First-principles data

PBE0 run on monoclinic HfO2 (P21/c), Mg on Hf's site next to Sr on Hf's site (remark: Mg_Hf–Sr_Hf(-4) may not be converged) finished: metastable transition level (-3/-4) above Ev = 2.68 eV